Ruddlesden-Popper Sr3Sn2O7, stress-free, space group Cmc21, the ideal Ruddlesden-Popper cell's axes a ≤ b by DFT-LDA (remark: not checked against measurements) → average polar shift of Sn in the a direction 0.006 Å, average polar displacement of Sn along b 0.006 Å, mean Sn polar displacement ⟨uc⟩ 0.000 Å, P_ionic from formal oxidation states 3.8 μC/cm²